{"formula": "titanium cobalt lead silicide TiCo6Pb3Si3", "sg": "P3m1", "xc": "r2SCAN", "remark": "doubtful: it includes the strain energy of another functional's geometry", "formation energy per atom [eV atom⁻¹]": 0.19}